Calculated properties

With r2SCAN, we obtain for sulfur substituting for aluminum at the Σ7 (321)[-111] symmetric tilt grain boundary in CsCl-type RuAl (replacing aluminum 2.3 Å from the grain-boundary plane, one solute atom for every 1.00 nm²) (remark: not checked against measurements) a segregation energy from a substitutional site in bulk RuAl (negative if bound) of -0.41 eV.

With PBEsol, we obtain for Al occupying Ru sites at the coincidence-lattice interface of RuAl(110) against Ti-terminated TiN(111) (TiN strained 1.7% and -1.2% to fit a 13:21 surface-cell match at 11.3°, antisite density one per 1.64 nm²) (remark: not checked against measurements; an idealized interface, with no sites tried inside the TiN) a segregation energy from a substitutional site in bulk RuAl (negative if bound) (most stable site) of -0.29 eV.

With r2SCAN, we obtain for Cl substituting for Al at the metastable form of the coincidence interface of RuAl(110) with O-terminated α-quartz SiO2(0001) (substituting for Al 0.7 Å from the interface plane, one solute atom per 1.26 nm², matched at 10:6 surface cells, rotated by 0°, SiO2 strained by 1.1% and -1%) (remark: not checked against measurements; an idealized interface, with no sites tried inside the SiO2; the partner has distorted; the clean interface may be only metastable; may not be fully relaxed; the host has moments that may be an artifact; the interface was relaxed in a higher electronic state; the solute relaxes over 1 Å off that site) a segregation energy from a substitutional site in bulk RuAl (negative if bound) of -3.46 eV.